Crystal & Space group & System & lab value & Theory & Remark & Result \\
\hline
Nb (niobium) & - & - & bulk modulus = 170.2 GPa (298 K, isothermal) & PW91 & - & bulk modulus 171 GPa \\
WMoO6 & Pmm2 & - & - & AM05 & doubtful: the gap is so narrow that the bands may be crossed or inverted & calculated direct gap E$_{g}$,dir 0.546 eV \\
Sb3N5 & Cmcm & - & - & SevenNet-l3i5 (machine-learned potential) & - & lowest optical phonon frequency at Γ (imaginary shown as negative) 94.54 cm-1 \\
L12 PdCu$_{3}$ & #221 & - & - & GGA-PBEsol & - & bulk modulus 176 GPa \\
Mg$_{8}$Mn$_{2}$Zn$_{3}$C$_{4}$ & #65 & - & - & GGA-PBE & - & cell parameter a 9.648 Å; cell length b 15.58 Å; cell length c 3.221 Å \\
SnSi$_{2}$ & #139 & - & - & PW91 & - & mean atomic volume 20.0 Å^3/atom \\
PtAgCu$_{2}$ & #10 & +1% biaxial strain in the (001) plane & - & SevenNet-0 (machine-learned potential) & - & E$_{strained}$ − E$_{unstrained}$ 2.298 meV atom⁻¹; average in-plane stress (tensile positive) 2.466 GPa \\
AlYO$_{3}$ & #156 & - & - & GW (G₀W₀@PBE) & - & calculated direct gap E$_{g}$,dir 4.853 eV \\